{"formula": "Hg₂BC₂", "sg": "I4/mmm, tetragonal", "xc": "r2SCAN", "ΔH_f [eV/atom]": 1.21}
{"formula": "MgPtCuGa", "sg": "F4̄3m, cubic", "xc": "RPA@r2SCAN", "ΔH_f [eV/atom]": -0.50}